{"compound": "h-BN", "system": "C_B–v_N pair, at the measured lattice, charge +1, spin 1/2, about C2v symmetry, nucleus: B with 3 N at 1.42 to 1.44 Å, 4.59 Å from the atom with the most spin", "method": "DD-PBE0 on HSE06 geometries", "isotropic ¹¹B hyperfine coupling constant [MHz]": 7.79, "A_dip(¹¹B) (A∥ = A_iso + 2A_dip) [MHz]": 0.96, "¹¹B quadrupolar coupling constant CQ [MHz]": 3.92, "site spin magnetisation (Voronoi-cell integration) [electrons]": 0.001}